Calculated properties

reaction Ru(acac)2(CO)2* + O* → Ru(acac)(CO)2* + CH3C(O)2CHC(CH3)O* on Ru(0001) precovered with 7.5 O per nm², 1.59 nm² cell, acac: acetylacetonate by rev-vdW-DF2 (remark: the barrier may be too low, as DFT didn't follow the whole path; DFT didn't follow the whole path) -> Ru-O distance in the transition state (breaking bond) 2.14 Å, C-O distance in the transition state (forming bond) 1.78 Å, magnitude of the transition state's imaginary frequency (rigid slab) 379 cm-1, net Bader charge on the adsorbate in the transition state -1.29 e, zero-point correction to the forward barrier -0.02 eV
the reaction Ru(acac)(CO)* → Ru(CO)* + acac* on Al/Ru-terminated RuAl(110), acac: acetylacetonate by rev-vdW-DF2 (remark: the saddle has no imaginary mode on a rigid slab) -> Ru-O distance in the transition state (breaking bond) 2.82 Å, net Bader charge on the adsorbate in the transition state -2.07 e, zero-point correction to the forward barrier -0.01 eV